Simulation summary

Q: What does HSE give for Ni2Mo (space group Immm, #71) (same cell size and shape as MoPt2)?
A: The density of states within about 0.2 eV of the Fermi level is 0.580 states/eV per atom and the mean Fermi velocity is 4.974 10⁵ m/s.